compound, space group, theory, bulk modulus K [GPa]
Mg3Be6Ga8Al2N16, "P-3m1, trigonal", r2SCAN, 177